Computed values

At the DFT-r2SCAN level, rhombohedral NiRhF₆ (space group R3̄) shows a crystallographic density Dx of 4.87 g/cm³, a signed distance to the hull of all other phases (positive above) of -55 meV atom⁻¹ and a cohesive energy (E_coh) of 3.86 eV/atom. Experimentally, Na4SnSe4 (tetragonal) has a density of 3.61 g/cm³ (single crystal, calculated from X-ray cell). According to r2SCAN+rVV10, tetragonal Na₄SnSe₄ (space group P4̄2₁c) has a crystallographic density Dx of 3.68 g/cm³, a signed distance to the hull of all other phases (positive above) of -32 meV atom⁻¹ and a cohesive energy (E_coh) of 3.17 eV/atom. At the DFT-r2SCAN level, orthorhombic BeMnO₂ (space group Pna2₁) shows a formation energy from the elements of -2.39 eV/atom. At the DFT-PBE level, KPt2 (space group Fd-3m) shows a cell volume per atom of 20.0 Å^3/atom.